| formula | theory | remark | reaction barrier measured from the adsorbed reactant [eV] | saddle-point energy with respect to the gaseous reactant [eV] |
|---|---|---|---|---|
| C₂H₄* dissociation to 2 CH₂* on the Al termination of Ni₂Al₃(101̄1) | r2SCAN+rVV10//rev-vdW-DF2 | the same calculation in rev-vdW-DF2 missed its lab check | 1.78 | 0.01 |